Simulation summary

polar o-HfO$_{2}$ co-doped on the cation sublattice with Si (3.12%) and Ti (3.12%), zero stress, one Hf$_{30}$SiTiO$_{64}$ SQS supercell, best unconstrained minimum-energy path found for switching 32 f.u.; r2SCAN+rVV10 (remark: not checked against measurements); switching barrier 33.4 meV per formula unit
wurtzite AlN with Zn on 16.7% of the cation sites and Si on 16.7% of the cation sites, (0001) film at -3% biaxial strain, one quasi-random Al32Zn8Si8N48 cell, uniform polarization reversal through the layered hexagonal structure; r2SCAN+rVV10 (remark: not checked against measurements); switching barrier 689.5 meV per formula unit; energy of the reversed state relative to the start, with the dopants left in place 0.3 meV per formula unit; spontaneous polarization (half the charge switched along c) 152.4 μC/cm²
wurtzite AlN doped with 16.7% Y on the cation sites, with the dopants aligned in continuous columns along the c axis, zero stress, Al$_{40}$Y$_{8}$N$_{48}$ supercell, homogeneous polarization switching via the layered hexagonal phase; r2SCAN+rVV10 (remark: not checked against measurements); switching barrier 303.5 meV per formula unit; energy of the reversed state relative to the start, with the dopants left in place -0.1 meV per formula unit
ZrO$_{2}$ in the polar orthorhombic Pca2_1 phase, +3% biaxially strained (101) film, homogeneous polarization reversal, O ions traversing the metal planes, Pbcm path; DFT (LDA) (remark: not checked against measurements); switching barrier 178.8 meV per formula unit; spontaneous polarization (half the charge switched along c) 72.2 μC/cm²